Simulation summary

Calculations on tetragonal Hf5RhSb2 [I4/mcm] with HSE06 yield a density of states within about 0.4 eV of the Fermi level of 0.725 states/eV per atom.
Calculations on D024 TiPd3 [P63/mmc] with SG4 (remark: doubtful: the average over energy may be far from the value at the Fermi level itself, and can even change the other way) yield a density of states within about 0.4 eV of the Fermi level of 0.485 states/eV per atom.
With PBEsol, we obtain for monoclinic La5Ir2Zn5 [C2/m] (remark: without LO-TO splitting) a highest zone-center phonon frequency of 212 cm-1.
Calculations on a (001)-oriented surface of wolframite-type gallium orthoniobate (9.9 Å thick film) with HSE06 yield an electron affinity of 3.75 eV.
With r²SCAN+D3(BJ), we obtain for SnHgSe2 [R3m] a calculated smallest direct gap of 0.548 eV.
With PBEsol, we obtain for monoclinic In2GaAl2P3Sb2 [C2] a hole mass (harmonic mean over directions) of 0.161 m_e and an energy of mixing from In3Al2P3Sb2 and Ga3Al2P3Sb2 in the Imm2 structure of 0.668 meV/atom.
Calculations on triclinic ordered Si0.5Ge0.25Sn0.25 [P1] with r2SCAN yield a lattice constant a of 4.078 Å, a lattice constant b of 6.703 Å and a lattice constant c of 7.643 Å.
With v2-sregTM, we obtain for a (001) slab of Ta2Pt4Ni3 (approximately 8 Å thick, indexed in the unit cell of the ordered structure) a calculated band gap of 0.00 eV.
Calculations on substitutional Si on the C site (next to 3 Hf, 1 Nb and 2 Ta) in monoclinic Hf3Ta4NbC8 [P2/m] (substituted fraction x = 1/16) with PET-OMat-S (machine-learned potential) yield a substitution energy of 3.53 eV.
Calculations on monoclinic Pb5S2I6 [C2/m] with HSE12s yield a calculated smallest direct gap of 2.410 eV and a hole mass (harmonic mean over directions) of 0.715 m_e. In the lab, Pb5S2I6 (C2/m) shows an optical gap of 2.0 eV (approximate value, reflection spectra).
With rVV10, we obtain for substitutional Sn on the Al site in tetragonal WFe2Al [P4/mmm] (substituted fraction x = 1/8) (remark: doubtful: it includes the strain energy of another functional's geometry) a substitution energy of 1.85 eV.
Calculations on a neutral Se-on-S antisite in Zn4S2SeTe [Pmm2] (32-atom cell, from the pure elements) with HSE06 (remark: doubtful: it includes the strain energy of another functional's geometry) yield a formation energy of 0.11 eV.
Calculations on a (001) slab of Ir6NiGa5 (approx. thickness: 13 Å, orientation: {110} (parent cubic basis)) with LDA yield a net magnetic moment of 0.00 μB/atom.
Calculations on substitutional Pb on the Al site in tetragonal PtAuAl4 [P4/mmm] (substituted fraction x = 1/16) with PBEsol yield a substitution energy of 1.65 eV.
Calculations on a neutral N interstitial defect in hexagonal La5Pb3S [P6_3/mcm] (pure-element reservoirs, 36-atom supercell) with LDA (remark: doubtful: it includes the strain energy of another functional's geometry) yield a formation energy of -1.54 eV.
Calculations on substitutional Mo on the Cd site in chalcopyrite cadmium tin diarsenide (substituted fraction x = 1/8) with r2SCAN yield a substitution energy of 2.15 eV.
With MACE-MPA-0 (machine-learned potential), we obtain for a neutral Ga antisite on the Pt site in rhombohedral Mg2PtGaO6 [R3] (pure-element reservoirs, 40-atom supercell) a formation energy of -1.96 eV.
With r²SCAN+rVV10, we obtain for a (11-20)-oriented surface of trigonal PdNi5 [P-3m1] (7.6 Å thick film) a work function of 4.41 eV.
With r2SCAN, we obtain for a neutral Ti antisite on the Bi site in tetragonal Ti7Bi [I4/mmm] (32-atom host supercell, Bi-rich regime) a formation energy of 0.98 eV.
With HSE06, we obtain for substitutional vanadium on the Mo site in rhombohedral Mo2Cr3Fe [R-3m] (substituted fraction x = 1/8) (remark: doubtful: the cell isn't fully relaxed) a substitution energy of -0.27 eV.
Calculations on monoclinic Sn4BiP2 [C2/m] with PBEsol yield a density of states within about 0.4 eV of the Fermi level of 0.429 states/eV per atom.
With HSE06, we obtain for tetragonal Ti3Mo2Al [P4/mmm] a density of states within about 0.2 eV of the Fermi level of 0.728 states/eV per atom.
With HSE06, we obtain for a (001)-oriented surface of orthorhombic NbIr [Pmma] (14.5 Å thick film) a work function of 4.42 eV.
With PBEsol, we obtain for substitutional Al on the Ni site in tetragonal MnFeCoNi [I-4m2] (20% Al substitution) (remark: doubtful) a density of states within about 0.4 eV of the Fermi level of 1.280 states/eV per atom, a spin polarisation near the Fermi level of 12.29 %, a net spin moment of the cell of 19.07 μB and a largest spin moment on one atom of 2.183 μB.